{"compound": "Ga6P3As2Sb", "space_group": "P1", "method": "MACE-MPA-0+D3(BJ) (machine-learned potential)", "lowest optical phonon at the zone centre (negative if imaginary) [cm⁻¹]": 54.27}
{"compound": "TaNbN2", "space_group": "P-3m1", "method": "PET-OMAD-S (machine-learned potential)", "lowest optical phonon at the zone centre (negative if imaginary) [cm⁻¹]": 104.3}
{"compound": "Hf3Ag", "space_group": "Pm-3m", "method": "DFT (r2SCAN)", "lowest optical phonon at the zone centre (negative if imaginary) [cm⁻¹]": 85.31}
{"compound": "GaTaCGe", "space_group": "P3m1", "method": "PET-OMat-S (machine-learned potential)", "lowest optical phonon at the zone centre (negative if imaginary) [cm⁻¹]": -57.21}
{"compound": "In4AsSb3", "space_group": "P-4m2", "system": "pressure: 3 GPa", "method": "DFT-PBE", "lowest optical phonon at the zone centre (negative if imaginary) [cm⁻¹]": 31.35}
{"compound": "1T-SnSe2", "system": "-1.2% biaxial strain parallel to (0001)", "method": "PET-OMAD-S+D3(BJ) (machine-learned potential)", "lowest optical phonon at the zone centre (negative if imaginary) [cm⁻¹]": 141.0}
{"compound": "CuPt-type InGaAs2", "system": "+2.4% biaxial strain parallel to (0001)", "method": "PET-OMat-S (machine-learned potential)", "lowest optical phonon at the zone centre (negative if imaginary) [cm⁻¹]": 45.23}
{"compound": "Si", "space_group": "Ia-3", "system": "+2% biaxial strain parallel to (001)", "method": "DFT-PBE", "lowest optical phonon at the zone centre (negative if imaginary) [cm⁻¹]": 155.1}
{"compound": "Hg2SeTe", "space_group": "P-4m2", "system": "shear strain of +5.4% between the [110] and [001] directions", "method": "DFT-PBEsol", "lowest optical phonon at the zone centre (negative if imaginary) [cm⁻¹]": 16.72}
{"compound": "GaBNSb", "space_group": "P-6m2", "method": "vdW-DF-cx", "lowest optical phonon at the zone centre (negative if imaginary) [cm⁻¹]": -239.1}
{"compound": "InGa2As3", "space_group": "I-4m2", "system": "+0.8% biaxial strain in the (001) plane", "method": "DFT-PBEsol", "lowest optical phonon at the zone centre (negative if imaginary) [cm⁻¹]": 55.45}
{"compound": "Al3P2As", "space_group": "I-4m2", "method": "DFT-PBEsol", "lowest optical phonon at the zone centre (negative if imaginary) [cm⁻¹]": 101.8, "mean electronic relative permittivity": 8.716, "long-wavelength refractive index (mean over directions)": 2.952}